Calculated properties

rhombohedral In2S [R-3m, No. 166] by LDA → DOS near EF (about ±0.2 eV) 0.330 states/eV per atom
trigonal ZnSnSe [P3m1, No. 156], with the lattice vectors of HgSnSe by MS-PBEl → DOS near EF (about ±0.2 eV) 0.135 states/eV per atom
orthorhombic Sc2ZrN3 [Immm, No. 71] by MN15-L → DOS near EF (about ±0.2 eV) 0.177 states/eV per atom
cubic TiMo3CN3 [Pm-3m, No. 221] by HSEsol → DOS near EF (about ±0.2 eV) 0.446 states/eV per atom
Nb2MoCo [P4/mmm], +2.4% uniaxial strain along [001] by HSE06 → DOS near EF (about ±0.2 eV) 0.524 states/eV per atom, near-EF spin polarization 48.52 %, maximum local spin moment 1.901 μ_B, strain energy 7.988 meV/atom, uniaxial stress (+ tensile, − compressive) 6.370 GPa
cubic HfCo2In [Fm-3m, No. 225] by MS2 → DOS near EF (about ±0.2 eV) 0.556 states/eV per atom, average vF 3.347 10⁵ m/s, near-EF spin polarization 6.76 %, maximum local spin moment 0.812 μ_B
MoAgPt [I4mm] by HSE06 → DOS near EF (about ±0.2 eV) 0.458 states/eV per atom, average vF 6.277 10⁵ m/s
B2 RhMn, with the lattice vectors of RhGa by HSE06 → DOS near EF (about ±0.2 eV) 0.692 states/eV per atom, near-EF spin polarization 50.02 %, maximum local spin moment 4.098 μ_B; vs observed: unstrained RhMn (tetragonal CuAu (L1_0) type, P4/mmm): ordered moment = 2.3 μB (for Mn, 77 K, neutron diffraction)
rhombohedral B4PNSb2 [R3m, No. 160] by r²SCAN → DOS near EF (about ±0.2 eV) 0.075 states/eV per atom
cubic Pd7Ni [Fm-3m, No. 225] by HISS → DOS near EF (about ±0.2 eV) 0.631 states/eV per atom, near-EF spin polarization -78.72 %, maximum local spin moment 1.352 μ_B
monoclinic CSi7 [Cm, No. 8] by r²SCAN → DOS near EF (about ±0.2 eV) 0.032 states/eV per atom
tetragonal Ba4MgIn [P4/mmm, No. 123] by r²SCAN (remark: doubtful) → DOS near EF (about ±0.2 eV) 0.763 states/eV per atom
monoclinic MgAgSe2O6 [C2/m, No. 12] by HSE06 → DOS near EF (about ±0.2 eV) 0.166 states/eV per atom
cubic Ti6PtAu [Pm-3, No. 200], with the lattice vectors of Ti6PtIn by LDA+SOC → DOS near EF (about ±0.2 eV) 1.244 states/eV per atom
hcp Ru, -1.5% uniaxial deformation along [0001] by LDA → DOS near EF (about ±0.2 eV) 0.750 states/eV per atom, average vF 6.848 10⁵ m/s, uniaxial stress (+ tensile, − compressive) -9.438 GPa
cubic ZrCu4Al [F-43m, No. 216] by rev-vdW-DF2 → DOS near EF (about ±0.2 eV) 0.624 states/eV per atom
tetragonal Rh2ZnIn [P4/mmm, No. 123] by HSE12s → DOS near EF (about ±0.2 eV) 0.258 states/eV per atom, average vF 7.831 10⁵ m/s
hexagonal AgCu2 [P63/mmc, No. 194] by r²SCAN → DOS near EF (about ±0.2 eV) 0.279 states/eV per atom, direction-averaged Drude plasma frequency 8.610 eV, basal-plane Drude plasma energy ħω_p 8.669 eV, ωp ∥ c 8.491 eV, ρ0λ averaged over transport directions 7.941 10⁻¹⁶ Ω m², ab-plane ρ × λ 7.657 10⁻¹⁶ Ω m²
Cu2STe [R3m] by GGA-PBEsol → DOS near EF (about ±0.2 eV) 0.686 states/eV per atom
Ni4GeSi [P4/mmm] by AM05 (remark: doubtful) → DOS near EF (about ±0.2 eV) 0.399 states/eV per atom
InGa3AsSb3 [Cm], at 3 GPa by vdW-DF-cx → DOS near EF (about ±0.2 eV) 0.384 states/eV per atom
monoclinic La2ScZrP4 [P2/m, No. 10], with the lattice vectors of Y2ScZrP4 by r²SCAN → DOS near EF (about ±0.2 eV) 0.217 states/eV per atom
ScAg5 [P4/mmm] by r2SCAN+rVV10 → DOS near EF (about ±0.2 eV) 0.399 states/eV per atom
tetragonal Ta2AgAl [I4/mmm, No. 139] by SCAN → DOS near EF (about ±0.2 eV) 0.571 states/eV per atom
hexagonal Ta2Ga [P63/mmc, No. 194] by LDA (VWN) → DOS near EF (about ±0.2 eV) 0.739 states/eV per atom
tetragonal Nb3Ag2 [I4/mmm, No. 139] by r²SCAN → DOS near EF (about ±0.2 eV) 0.642 states/eV per atom, direction-averaged Drude plasma frequency 4.643 eV, basal-plane Drude plasma energy ħω_p 4.800 eV, ωp ∥ c 4.313 eV, ρ0λ averaged over transport directions 11.21 10⁻¹⁶ Ω m², ab-plane ρ × λ 10.34 10⁻¹⁶ Ω m²
hexagonal RuCuAl2 [P63mc, No. 186] by LDA (VWN) (remark: doubtful) → DOS near EF (about ±0.2 eV) 0.448 states/eV per atom
hexagonal YAl2 [P6/mmm, No. 191] by MS-B86bl → DOS near EF (about ±0.2 eV) 0.409 states/eV per atom, average vF 5.948 10⁵ m/s
hexagonal TaNiAs [P-62m, No. 189] by r²SCAN → DOS near EF (about ±0.2 eV) 0.503 states/eV per atom
hexagonal LaNi2Al3 [P6/mmm, No. 191] by GGA-PBEsol → DOS near EF (about ±0.2 eV) 0.660 states/eV per atom
tetragonal Ag3IrAu2 [P4/mmm, No. 123] by GGA-PBEsol → DOS near EF (about ±0.2 eV) 0.665 states/eV per atom, G_VRH 40.98 GPa, modulus of elasticity (Hill average) 113.8 GPa, elastic stiffness c11 261.3 GPa, elastic stiffness c12 120.6 GPa, elastic stiffness c13 143.5 GPa
tetragonal Hf5Pt3 [P-4m2, No. 115], +3% [001] uniaxial strain, lateral dimensions fixed by LDA → DOS near EF (about ±0.2 eV) 0.718 states/eV per atom, strain energy 17.48 meV/atom, uniaxial stress (+ tensile, − compressive) 10.05 GPa